Compound	Case	Method	Remark	Result
amorphous In-Ga oxide (In:Ga = 2:1)	O atom (bonded to 4 In; 3.88 Å from the defect) at an O vacancy (charge 0; the missing O was bonded to 2 In and 1 Ga; nearest metals In at 1.6 Å, Ga at 1.7 Å, In at 2.6 Å, In at 3.3 Å and In at 3.6 Å)	LAK on r²SCAN geometries	such values missed their lab check; a learned potential made the glass	¹⁷O QCC (C_Q) 3.33 MHz
non-crystalline In–Ga–Zn oxide with [In]:[Ga]:[Zn] = 3:2:1	O atom (bonded to 2 In and 1 Ga at 1.85 to 2.25 Å), no defects, quench #8	r²SCAN with semicore states	such values missed their lab check; a learned potential made the glass	¹⁷O QCC (C_Q) 5.05 MHz
non-crystalline In–Ga–Zn oxide with [In]:[Ga]:[Zn] = 1:4:1	O atom (bonded to 1 In, 2 Ga and 1 Zn; 3.83 Å from the defect) at an O vacancy holding two H (charge +2; as one H on metal and a hydroxyl; the missing O was bonded to 1 In, 1 Ga and 1 Zn; nearest metals Ga at 2.1 Å, Zn at 2.2 Å, In at 2.7 Å, Ga at 2.8 Å and Zn at 3.1 Å)	r2SCAN	such values missed their lab check; a learned potential made the glass	¹⁷O QCC (C_Q) 2.56 MHz; EFG asymmetry parameter η 0.65
a-InZnO (In:Zn = 1:1)	O atom (bonded to 2 In and 2 Zn; 3.13 Å from the defect) at interstitial H (charge -1; as H on metal; nearest metals Zn at 1.7 Å, In at 1.9 Å, Zn at 2.9 Å, Zn at 3.3 Å and Zn at 3.4 Å)	r2SCAN	such values missed their lab check; a learned potential made the glass; usually not the lowest form at this charge; includes a lasting rearrangement of the glass	¹⁷O QCC (C_Q) -2.47 MHz; EFG asymmetry parameter η 0.35
non-crystalline In–Ga–Zn oxide with [In]:[Ga]:[Zn] = 1:2:1	O atom (bonded to 2 Ga and 1 Zn; 2.55 Å from the defect) at an O vacancy holding two H (charge 0; as two H on metals; the missing O was bonded to 2 Ga and 1 Zn; nearest metals Zn at 1.7 Å, Ga at 1.9 Å, Ga at 2.1 Å, Ga at 3.1 Å and Zn at 3.3 Å)	LAK on r²SCAN geometries	such values missed their lab check; a learned potential made the glass	¹⁷O QCC (C_Q) 5.70 MHz
amorphous In-Ga oxide (In:Ga = 1:2)	O atom (bonded to 1 In and 3 Ga at 1.91 to 2.16 Å), defect-free, quenched sample 5	LAK on r²SCAN geometries	such values missed their lab check; a learned potential made the glass	¹⁷O QCC (C_Q) -1.75 MHz
amorphous In-Ga-Zn oxide (In:Ga:Zn = 5:1:3)	O atom (bonded to 2 In and 2 Zn; 2.66 Å from the defect) at interstitial H (charge -1; as H on metal; nearest metals Zn at 1.7 Å, Zn at 1.9 Å, In at 2.3 Å, Ga at 2.4 Å and Zn at 3.1 Å)	r2SCAN	such values missed their lab check; a learned potential made the glass; usually not the lowest form at this charge	¹⁷O QCC (C_Q) 2.66 MHz; EFG asymmetry parameter η 0.67
a-InZnO (In:Zn = 5:1)	O atom (of a hydroxyl; neighbours In at 2.24 Å (which has 6 O), In at 2.37 Å (6 O), In at 2.46 Å (6 O); H at 0.971 Å; 0.97 Å from the defect) at interstitial H (charge +1; as a hydroxyl; nearest metals In at 2.7 Å, Zn at 2.7 Å, In at 2.8 Å, In at 2.9 Å and In at 3.2 Å)	HSE06 on r²SCAN geometries	such values missed their lab check; a learned potential made the glass; includes a lasting rearrangement of the glass	¹⁷O QCC (C_Q) -6.73 MHz; EFG asymmetry parameter η 0.32
a-InGaO (In:Ga = 1:5)	O atom (bonded to 3 In and 1 Ga at 1.89 to 2.33 Å), no defects, quench #5	LAK on r²SCAN geometries	such values missed their lab check; a learned potential made the glass	¹⁷O QCC (C_Q) -3.37 MHz
non-crystalline In–Ga–Zn oxide with [In]:[Ga]:[Zn] = 3:1:1	O atom (bonded to 1 In, 2 Ga and 1 Zn; 3.35 Å from the defect) at an O vacancy (charge +2; the missing O was bonded to 1 In, 1 Ga and 1 Zn; nearest metals In at 2.1 Å, Ga at 2.1 Å, Zn at 2.4 Å, In at 3.2 Å and Ga at 3.3 Å)	LAK on r²SCAN geometries	such values missed their lab check; a learned potential made the glass; the sign means little, as η is near 1	¹⁷O QCC (C_Q) 1.85 MHz
non-crystalline Ga₂O₃	O atom (bonded to 3 Ga; 3.23 Å from the defect) at interstitial H (charge -1; as H on metal; nearest metals Ga at 1.6 Å, Ga at 1.8 Å, Ga at 3.3 Å, Ga at 3.3 Å and Ga at 3.4 Å)	HSE06 on r²SCAN geometries	such values missed their lab check; a learned potential made the glass; usually not the lowest form at this charge	¹⁷O QCC (C_Q) 3.53 MHz
non-crystalline In–Ga–Zn oxide with [In]:[Ga]:[Zn] = 2:3:1	O atom (bonded to 1 In and 2 Ga; 2.94 Å from the defect) at an O vacancy holding one H (charge +1; as H on metal; the missing O was bonded to 2 In and 2 Ga; nearest metals Ga at 1.9 Å, In at 2.3 Å, Ga at 2.5 Å, In at 2.8 Å and Ga at 3.6 Å)	LAK on r²SCAN geometries	such values missed their lab check; a learned potential made the glass	¹⁷O QCC (C_Q) 5.40 MHz
a-GaZnO (Ga:Zn = 2:1)	O atom (bonded to 2 Ga and 1 Zn; 3.68 Å from the defect) at an O vacancy (charge +2; the missing O was bonded to 3 Ga; nearest metals Ga at 2.1 Å, Ga at 2.1 Å, Ga at 2.6 Å, Ga at 2.8 Å and Zn at 2.9 Å)	HSE06 on r²SCAN geometries	such values missed their lab check; a learned potential made the glass	¹⁷O QCC (C_Q) -3.65 MHz
non-crystalline In–Ga–Zn oxide with [In]:[Ga]:[Zn] = 4:1:1	O atom (bonded to 2 In, 1 Ga and 1 Zn at 1.88 to 2.20 Å), no defects, quench #7	r²SCAN with semicore states	such values missed their lab check; a learned potential made the glass	¹⁷O QCC (C_Q) -1.91 MHz
amorphous In-Ga oxide (In:Ga = 1:1)	O atom (bonded to 1 In and 2 Ga; 3.41 Å from the defect) at interstitial H (charge -1; as a hydroxyl; nearest metals Ga at 2.3 Å, Ga at 2.6 Å, In at 2.6 Å, Ga at 2.7 Å and In at 2.7 Å)	LAK on r²SCAN geometries	such values missed their lab check; a learned potential made the glass; metals trap two of the electrons, and in HSE06 such forms are almost never as stable as charge +1; includes a lasting rearrangement of the glass	¹⁷O QCC (C_Q) 5.45 MHz
amorphous InGaZnO4 (cooled at 270 K/ps)	O atom (neighbours In at 2.03 Å (which has 5 O), In at 2.07 Å (5 O), In at 2.10 Å (6 O); 2.58 Å from the defect) at an O vacancy with one H 4.6 Å away (charge +1; as H on metal; the missing O was bonded to 1 In and 3 Zn; the metals nearest to the vacant site are Zn at 1.9 Å, Zn at 2.3 Å, In at 2.6 Å, Zn at 2.9 Å and Ga at 3.2 Å)	HSE06 on r²SCAN geometries	such values missed their lab check; a learned potential made the glass; includes a lasting rearrangement of the glass	¹⁷O QCC (C_Q) 5.35 MHz; EFG asymmetry parameter η 0.31
non-crystalline In₂O₃	O atom (bonded to 4 In; 2.98 Å from the defect) at an O vacancy (charge 0; the missing O was bonded to 4 In; nearest metals In at 2.0 Å, In at 2.1 Å, In at 2.3 Å, In at 2.8 Å and In at 3.4 Å)	r2SCAN	such values missed their lab check; a learned potential made the glass; the structure isn't a minimum in HSE06; it may ionize in a larger cell	¹⁷O QCC (C_Q) -2.47 MHz; EFG asymmetry parameter η 0.16
amorphous In-Zn oxide (In:Zn = 1:2)	O atom (bonded to 1 In and 3 Zn at 1.93 to 2.14 Å), defect-free, quenched sample 6	r²SCAN with semicore states	such values missed their lab check; a learned potential made the glass	¹⁷O QCC (C_Q) 2.25 MHz
a-GaZnO (Ga:Zn = 1:1)	O atom (bonded to 1 Ga and 3 Zn; to 1 Ga and 2 Zn without the defect; 1.92 Å from the defect) at an O vacancy holding one H (charge -1; as H on metal; the missing O was bonded to 1 Ga and 3 Zn; nearest metals Zn at 1.7 Å, Zn at 1.9 Å, Ga at 2.2 Å, Zn at 2.6 Å and Ga at 3.2 Å)	HSE06 on r²SCAN geometries	such values missed their lab check; a learned potential made the glass; metals trap two of the electrons	¹⁷O QCC (C_Q) -3.67 MHz
non-crystalline In–Ga–Zn oxide with [In]:[Ga]:[Zn] = 2:1:2	O atom (bonded to 1 In, 1 Ga and 1 Zn; 2.26 Å from the defect) at an O vacancy (charge +2; the missing O was bonded to 2 In, 1 Ga and 1 Zn; nearest metals Ga at 2.1 Å, Zn at 2.4 Å, In at 2.4 Å, In at 2.7 Å and Ga at 3.0 Å)	LAK on r²SCAN geometries	such values missed their lab check; a learned potential made the glass; includes a lasting rearrangement of the glass	¹⁷O QCC (C_Q) 5.09 MHz
a-GaZnO (Ga:Zn = 1:5)	O atom (bonded to 4 Zn at 1.93 to 2.03 Å), no defects, quench #7	r²SCAN with semicore states	such values missed their lab check; a learned potential made the glass	¹⁷O QCC (C_Q) -1.85 MHz
non-crystalline In–Ga–Zn oxide with [In]:[Ga]:[Zn] = 1:3:6	O atom (bonded to 1 Ga and 3 Zn; 2.78 Å from the defect) at interstitial H (charge -1; as H on metal; nearest metals Zn at 1.7 Å, Zn at 1.8 Å, Zn at 1.9 Å, Zn at 2.4 Å and Ga at 3.1 Å)	LAK on r²SCAN geometries	such values missed their lab check; a learned potential made the glass; usually not the lowest form at this charge; includes a lasting rearrangement of the glass	¹⁷O QCC (C_Q) -2.97 MHz
non-crystalline In–Ga–Zn oxide with [In]:[Ga]:[Zn] = 1:1:4	O atom (bonded to 2 Ga and 1 Zn; 2.78 Å from the defect) at interstitial H (charge +1; as a hydroxyl; nearest metals Zn at 2.3 Å, Ga at 2.4 Å, Zn at 2.5 Å, Ga at 2.6 Å and Zn at 3.1 Å)	HSE06 on r²SCAN geometries	such values missed their lab check; a learned potential made the glass; includes a lasting rearrangement of the glass	¹⁷O QCC (C_Q) 6.03 MHz
amorphous In-Zn oxide (In:Zn = 1:5)	O atom (bonded to 1 In and 3 Zn; 2.96 Å from the defect) at an O vacancy holding one H (charge -1; as H on metal; the missing O was bonded to 2 In and 2 Zn; nearest metals Zn at 1.8 Å, Zn at 2.0 Å, In at 2.3 Å, In at 2.7 Å and Zn at 3.4 Å)	r2SCAN	such values missed their lab check; a learned potential made the glass; it may ionize in a larger cell; metals trap two of the electrons, and in HSE06 such forms are almost never as stable as charge +1	¹⁷O QCC (C_Q) -3.11 MHz; EFG asymmetry parameter η 0.69